DFT results

With PBE0-D3(BJ)//ωB97X-D3(BJ), we obtain for the gas-phase ligand exchange Ir(CH2CHCHCH2)Cp + Al(CH3)3 → Ir(CH2CHCHCH2)(CH3) + Al(CH3)2Cp (remark: not checked against measurements) a singlet TS enthalpy at 298 K with respect to the isolated reactants (step 2 of 2) of 72.1 kJ mol⁻¹.

With PBE0-D3(BJ)//ωB97X-D3(BJ), we obtain for the gas-phase protolysis PtF6 + HI → PtF5I + HF (remark: the same calculation in ωB97M-V missed its lab check on activation energies; one step's saddle wasn't found in DFT; strong spin-orbit coupling is left out) an enthalpy of the activated complex at 298 K relative to the separated-reactant asymptote (triplet route, elementary step 2 of 2) of -141.8 kJ mol⁻¹.

Calculations on the gas-phase reaction MoH2Cp2 + Si(OCH3)(OSiH3)3 → MoH(OSi(OSiH3)3)Cp2 + CH4 (second reactant: a molecular model of a methoxy group; surface modeled: silica) with r2SCAN-D4//ωB97X-D3(BJ) (remark: not checked against measurements) yield a singlet TS enthalpy at 298 K with respect to the isolated reactants (step 2 of 2) of 69.5 kJ mol⁻¹.

Calculations on the gas-phase oxidative addition Rh(EtCp)(CO) + CH4 → RhH(EtCp)(CH3)(CO) with PW6B95-D3(BJ)//ωB97X-D3(BJ) (remark: the same calculation in ωB97M-V missed its lab check on activation energies) yield a singlet TS enthalpy at 298 K with respect to the isolated reactants (step 2 of 2) of -14.0 kJ mol⁻¹.

With PBE0-D3(BJ)//ωB97X-D3(BJ), we obtain for the gas-phase oxidative addition RhCl(PF3) + SiHCl3 → RhH(SiCl3)Cl(PF3) (remark: the same calculation in ωB97M-V missed its lab check on activation energies) an enthalpy of the activated complex at 298 K relative to the separated-reactant asymptote (triplet route, elementary step 2 of 2) of 26.9 kJ mol⁻¹.

With ωB97M-V//ωB97X-D3(BJ) (ωB97X-V for some structures), we obtain for W(CH₃)₆ + AlH₃ → WH(CH₃)₅ + AlH₂(CH₃) (gas-phase ligand exchange) (remark: not checked against measurements) a singlet TS enthalpy at 298 K with respect to the isolated reactants (step 1 of 2) of -20.7 kJ mol⁻¹.

With PW6B95-D3(BJ)//ωB97X-D3(BJ), we obtain for the insertion reaction RhCl₃ + GeH₂ → Rh(GeH₂Cl)Cl₂ in the gas phase (remark: the same calculation in ωB97M-V missed its lab check on activation energies; a ground state's spin is unsure) a singlet TS enthalpy at 298 K with respect to the isolated reactants (step 2 of 2) of -313.1 kJ mol⁻¹.

With PBE0-D3(BJ)//ωB97X-D3(BJ), we obtain for the gas-phase oxidative addition RhCl(CO) + Cl2 → RhCl3(CO) (remark: the same calculation in ωB97M-V missed its lab check on activation energies; DFT didn't confirm the whole path; spin-contaminated; a lower saddle may exist; part of the path wasn't followed, so the barrier may be higher) an enthalpy barrier at 298 K for the singlet channel relative to the free reactants of -68.0 kJ mol⁻¹.

Calculations on the gas-phase protolysis PtF6 + HCl → PtClF5 + HF with PW6B95-D3(BJ)//ωB97X-D3(BJ) (remark: the same calculation in ωB97M-V missed its lab check on activation energies; strong spin-orbit coupling is left out) yield an enthalpy of the activated complex at 298 K relative to the separated-reactant asymptote (triplet route, elementary step 2 of 2) of -9.3 kJ mol⁻¹.

Calculations on the gas-phase reaction Si(OCH3)3(CH2CH2CH3) + cyclo[NHSiH2NHSiH2] → Si(OCH3)2(CH2CH2CH3)(NHSiH2NHSiH2OCH3) (second reactant: a molecular model of a silazane ring of two Si; surface modeled: silicon nitride) with r2SCAN-D4//ωB97X-D3(BJ) (remark: not checked against measurements; a structure keeps a stray imaginary mode; a lower saddle may exist) yield a singlet TS enthalpy at 298 K with respect to the isolated reactants (step 2 of 2) of 11.5 kJ mol⁻¹.

Calculations on ScCl₃ + SiF₄ → ScCl₂F + SiClF₃ (gas-phase ligand exchange) with ωB97M-V//ωB97X-D3(BJ) (remark: not checked against measurements; the saddle lies below the separated products; part of the path wasn't followed, so the barrier may be higher) yield an enthalpy barrier at 298 K for the singlet channel relative to the free reactants of 1.6 kJ mol⁻¹.

With PBE0-D3(BJ)//ωB97X-D3(BJ), we obtain for HfCl₄ + BBr₃ → HfBrCl₃ + BBr₂Cl (gas-phase ligand exchange) (remark: not checked against measurements) a singlet TS enthalpy at 298 K with respect to the isolated reactants (step 1 of 2) of 6.2 kJ mol⁻¹.

Calculations on the gas-phase ligand exchange BBr3 + TiCl4 → BBr2Cl + TiBrCl3 with r2SCAN-D4//ωB97X-D3(BJ) (remark: not checked against measurements) yield a singlet TS enthalpy at 298 K with respect to the isolated reactants (step 2 of 2) of 26.5 kJ mol⁻¹.

With r2SCAN-D4//ωB97X-D3(BJ), we obtain for MoOF₄ + SiCl₄ → MoOClF₃ + SiCl₃F (gas-phase ligand exchange) (remark: not checked against measurements; part of the path wasn't followed, so the barrier may be higher) an enthalpy barrier at 298 K for the singlet channel relative to the free reactants of 71.7 kJ mol⁻¹.

With PBE0-D3(BJ)//ωB97X-D3(BJ), we obtain for the formation of CoH₃(PF₃)₃ from CoH(PF₃)₃ and H₂ by gas-phase oxidative addition (remark: the same calculation in ωB97M-V missed its lab check on activation energies) a singlet TS enthalpy at 298 K with respect to the isolated reactants (step 2 of 2) of -77.5 kJ mol⁻¹.

With r2SCAN-D4//ωB97X-D3(BJ), we obtain for TiBr₄ + In(CH₃)₃ → Ti(CH₃)Br₃ + In(CH₃)₂Br (gas-phase ligand exchange) (remark: not checked against measurements; part of the path wasn't followed, so the barrier may be higher) an enthalpy barrier at 298 K for the singlet channel relative to the free reactants of 4.2 kJ mol⁻¹.

Calculations on the gas-phase protolysis NbI5 + HN(CH3)2 → Nb(N(CH3)2)I4 + HI with PBE0-D3(BJ)//ωB97X-D3(BJ) (remark: the same calculation in ωB97M-V missed its lab check on activation energies; one step's saddle wasn't found in DFT) yield a singlet TS enthalpy at 298 K with respect to the isolated reactants (step 2 of 2) of 4.1 kJ mol⁻¹.

With PW6B95-D3(BJ)//ωB97X-D3(BJ), we obtain for the protonolysis reaction PtF₆(g) + HBr(g) → PtBrF₅(g) + HF(g) (remark: the same calculation in ωB97M-V missed its lab check on activation energies; strong spin-orbit coupling is left out) an enthalpy of the activated complex at 298 K relative to the separated-reactant asymptote (triplet route, elementary step 2 of 2) of -67.9 kJ mol⁻¹.

With PW6B95-D3(BJ)//ωB97X-D3(BJ), we obtain for TaH(CH₃)₂Cl₂ + BH₃ → TaH₂(CH₃)Cl₂ + BH₂CH₃ (gas-phase ligand exchange) (remark: not checked against measurements) a singlet TS enthalpy at 298 K with respect to the isolated reactants (step 2 of 2) of -119.7 kJ mol⁻¹.

Calculations on the gas-phase ligand exchange Mo(N(CH3)2)4 + SiH2I2 → Mo(N(CH3)2)3I + SiH2IN(CH3)2 with PW6B95-D3(BJ)//ωB97X-D3(BJ) (remark: not checked against measurements; part of the path wasn't followed, so the barrier may be higher; one step's saddle wasn't found in DFT) yield a singlet TS enthalpy at 298 K with respect to the isolated reactants (step 2 of 2) of -2.4 kJ mol⁻¹.

With PBE0-D3(BJ)//ωB97X-D3(BJ), we obtain for the protonolysis reaction Ta(NH₂)Br₄(g) + NH₃(g) → Ta(NH₂)₂Br₃(g) + HBr(g) (remark: the same calculation in ωB97M-V missed its lab check on activation energies) a singlet TS enthalpy at 298 K with respect to the isolated reactants (step 1 of 2) of 16.5 kJ mol⁻¹.

With PBE0-D3(BJ)//ωB97X-D3(BJ), we obtain for the gas-phase reaction MoH2Cp2 + Si(CH3)(OSiH3)3 → MoH2(CH3)Cp + Si(OSiH3)3(cyclo[CHCHCHCHCH]) (second reactant: a molecular model of a methyl; surface modeled: a low-k organosilicate) (remark: not checked against measurements) a singlet TS enthalpy at 298 K with respect to the isolated reactants (step 2 of 2) of 283.8 kJ mol⁻¹.

Calculations on Pt(CH₂CHCH₂)₂ + AlH₃ → PtH(CH₂CHCH₂) + AlH₂(CH₂CHCH₂) (gas-phase ligand exchange) with PW6B95-D3(BJ)//ωB97X-D3(BJ) (remark: not checked against measurements; a lower saddle may exist) yield a singlet TS enthalpy at 298 K with respect to the isolated reactants (step 1 of 2) of -53.4 kJ mol⁻¹.

Calculations on the gas-phase ligand exchange Pt(CH2CHCH2)2 + SiH3N(CH3)2 → Pt(CH2CHCH2)(N(CH3)2) + SiH3CH2CHCH2 with PW6B95-D3(BJ)//ωB97X-D3(BJ) (remark: not checked against measurements) yield a singlet TS enthalpy at 298 K with respect to the isolated reactants (step 2 of 2) of 88.1 kJ mol⁻¹.